With rMS-RPBEl, we obtain for Lu<sub>3</sub>ScSb<sub>4</sub> (#221) (-3% uniaxial strain along [111]) a reflectance at 589 nm of 44.00 %, a refractive index at 589 nm of 3.681, a refractive index at 193 nm of 1.488 and an extinction coefficient at 193 nm of 2.078. Calculations on C<sub>7</sub>H<sub>6</sub>N<sub>2</sub>S<sub>8</sub> (#5) with rVV10 yield a bulk modulus of 16 GPa.